First-principles data

Compound & Symmetry & Case & Theory & Remark & Result \\
\hline
beta-MoSi$_{2}$ & #180 & O at the Si position, in the growth that favours it most, with chemical potentials relative to the elements of -4.29 eV for O and -0.49 eV for Si & r2SCAN with HSE06 band edges + a hydrogenic model with r2SCAN's band mass & an unsure finite-size correction; not checked against measurements & defect formation energy ΔH$_{D}$,q (q = -1, E$_{F}$ = E$_{V}$) 4.21 eV \\
alpha-Si3N4 & P31c & interstitial Mn, in the growth that favours it most, with chemical potentials relative to the elements of -0.26 eV for Mn & r2SCAN with HSE06 band edges & a lower state may be missing; an unsure finite-size correction; not checked against measurements & defect formation energy ΔH$_{D}$,q (q = -3, E$_{F}$ = E$_{V}$) 20.80 eV; defect formation energy ΔH$_{D}$,q (q = -4, E$_{F}$ = E$_{V}$) 26.07 eV \\